Calculated properties

Calculations on monoclinic Al2Ga2ScHf3 in C2/m, monoclinic with DFT (PBE) yield an average distance d_avg from Sc to the 12 nearest atoms of 2.985 Å and an average distance d_avg from Hf to the 12 nearest atoms of 2.985 Å.